compound & symmetry & case & functional & result \\
\hline
Co6PdNi & P3m1 & (11-20) surface, 6.3 Å film & r2SCAN+rVV10 & net spin moment 1.6 μB/atom \\
TiRuO3 & P21/m & (001) surface, 13.4 Å film & PBEsol+U & ionization energy 5.0 eV \\
CaRh₂GaSi & P4/nmm, no. 129 & (1 0 0) slab, film 8.2 angstroms in thickness & hybrid DFT (HSE06) & electronic DOS in a window of about ±0.2 eV centered on the Fermi energy 0.299 states/eV per atom \\
Pt₅S₃Se₅Te₂ & P3m1, no. 156 & - & r2SCAN+D3(BJ) & electronic DOS in a window of about ±0.4 eV centered on the Fermi energy 0.226 states/eV per atom \\